Computed values

In2Pd4Sr [I4/mcm, No. 140]
functional: DFT (r2SCAN)
atomic volume: 20 Å3/atom

MgCaBaAsP [Cmc21, No. 36]
functional: r²SCAN+rVV10
EFG tensor eigenvalue V_zz for Ba: 8.09 ×10²¹ V/m²
EFG asymmetry (Ba): 0.82
magnitude of e²qQ/h at the Ba site: 46.2 MHz
Ba NQR frequency ν_NQR (highest line): 25.5 MHz
EFG tensor eigenvalue V_zz for Ca: 1.63 ×10²¹ V/m²
EFG asymmetry (Ca): 0.06

NiScLiGe [F-43m, No. 216]
functional: DFT (r2SCAN)
3d orbital population per Sc atom (occupied states): 2.1
centroid of the occupied Sc 3d PDOS (E_VBM = 0): -2.01 eV
3d orbital population per Ni atom (occupied states): 8.9
centroid of the occupied Ni 3d PDOS (E_VBM = 0): -1.98 eV
4s orbital population per Ge atom (occupied states): 1.4
centroid of the occupied Ge 4s PDOS (E_VBM = 0): -9.18 eV

PaNaTe2 [R-3m, No. 166]
functional: r²SCAN+rVV10
Fermi-level DOS including spin-orbit effects: 0.48 per eV per atom

PuBa2TlO6 [C2/m, No. 12]
functional: r²SCAN+U
mean Bader basin volume V_Bader of Tl: 25.4 Å³
mean Bader basin volume V_Bader of Ba: 25.4 Å³
mean Bader basin volume V_Bader of Pu: 12.9 Å³
mean Bader basin volume V_Bader of O: 15.2 Å³

PtRhY [Imma, No. 74]
functional: DFT (r2SCAN)
intensity reflection coefficient at 450 nm: 61 %
intensity reflection coefficient at 550 nm: 61 %
intensity reflection coefficient at 633 nm: 61 %
intensity reflection coefficient at 650 nm: 61 %

Mn3NaO8 [C2/m, No. 12]
functional: r²SCAN+U
theoretical energy band gap: 0.0 eV

InMg4Ba2Si3 [P-4m2, No. 115]
functional: DFT (r2SCAN)
real dielectric function ε_1(633 nm): 10
ε_2 at 633 nm: 12

Cu4Sr2AsP3 [P-4m2, No. 115]
functional: DFT (r2SCAN)
mean Bader charge on strontium atoms: 1.41 e
mean Bader charge on copper atoms: 0.13 e
mean Bader charge on arsenic atoms: -0.48 e
mean Bader charge on phosphorus atoms: -0.96 e

NbTiSi [Pnma, No. 62]
functional: DFT (r2SCAN)
3d orbital population per Ti atom (occupied states): 2.9
band center ε_3d − E_F of occupied Ti states: -1.37 eV
4d orbital population per Nb atom (occupied states): 4.4
band center ε_4d − E_F of occupied Nb states: -1.94 eV
3p orbital population per Si atom (occupied states): 3.0
band center ε_3p − E_F of occupied Si states: -2.90 eV

SnHfFe2 [Fm-3m, No. 225]
functional: DFT (r2SCAN)
logarithmic derivative of the magnetic moment with respect to volume: 1.61
bulk modulus B: 130 GPa

AlCo4 [I4/m, No. 87]
functional: DFT (r2SCAN)
imaginary dielectric function ε_2 (interband only) at 0.5 eV: 49
imaginary dielectric function ε_2 (interband only) at 0.75 eV: 33
imaginary dielectric function ε_2 (interband only) at 1 eV: 26
imaginary dielectric function ε_2 (interband only) at 1.25 eV: 25
imaginary dielectric function ε_2 (interband only) at 1.5 eV: 23
imaginary dielectric function ε_2 (interband only) at 2 eV: 16

GaCo2La6 [Immm, No. 71]
functional: DFT (r2SCAN)
atomic volume: 28 Å3/atom

ZnAgCu [P4/nmm, No. 129]
functional: DFT (r2SCAN)
magnitude of e²qQ/h at the Zn site: 0.644 MHz
Zn NQR frequency ν_NQR (highest line): 0.193 MHz

Ta2MnMg2O8 [C2/c, No. 15]
functional: r²SCAN+U
bandgap pressure coefficient α_P: -43.3 meV/GPa
theoretical bandgap volume deformation potential α_V: 6.26 eV
theoretical rate of change of the minimum vertical gap with the natural logarithm of volume: 6.26 eV
logarithmic derivative of the magnetic moment with respect to volume: 0.11
bulk modulus B: 145 GPa

C30H22 [P-1, No. 2]
functional: r²SCAN+rVV10
mean Bader charge on carbon atoms: -0.04 e
mean Bader charge on hydrogen atoms: 0.05 e

UGeO4 [I41/amd, No. 141]
functional: hybrid DFT (HSE06)
highest U on-site moment magnitude within atom-centered spheres: 1.70 μ_B

V6CuO15 [P1, No. 1]
functional: hybrid DFT (HSE06)
highest Cu on-site moment magnitude within atom-centered spheres: 0.76 μ_B
highest V on-site moment magnitude within atom-centered spheres: 0.66 μ_B
highest O on-site moment magnitude within atom-centered spheres: 0.12 μ_B

PdFeSr2O6 [R-3, No. 148]
functional: r²SCAN+U
Sr 4d partial density of states at the Fermi level per eV per Sr atom: 0.057
Fe 3d partial density of states at the Fermi level per eV per Fe atom: 0.12
Pd 4d partial density of states at the Fermi level per eV per Pd atom: 0.97
O 2p partial density of states at the Fermi level per eV per O atom: 0.53

LaCo8Si5 [I4/mcm]
functional: DFT (r2SCAN)
DOS at E_F: 0.35 per eV per atom

CaGeBr [R-3m, No. 166]
functional: r²SCAN+rVV10
E_hull: 34 meV atom⁻¹
cohesive energy E_c: 3.99 eV per atom
density: 3.95 g/cm3

VK2Br5 [C2, No. 5]
functional: hybrid DFT (HSE06)
theoretical E_g^dir: 3.17 eV

Ga3Pd2Sr [Cmcm, No. 63]
functional: DFT (r2SCAN)
ρλ figure of merit along the worst transport axis: 20.2 ×10⁻¹⁶ Ω m²

PtFe [C2/m, No. 12]
functional: r²SCAN with spin–orbit coupling
magnetocrystalline anisotropy K: 4.53 MJ/m³
magnetocrystalline anisotropy energy: 0.79 meV per magnetic atom
magnetocrystalline anisotropy field μ₀H_A: 7.8 T
κ (magnetic hardness): 1.63
theoretical maximum energy product: 425 kJ/m³
spin magnetisation: 1.46 T
experiment: PtFe (L1_0, P4/mmm): magnetic anisotropy constant 6.6 MJ/m³ (uniaxial Ku); PtFe (P4/mmm): saturation magnetisation 1.43 T (298 K)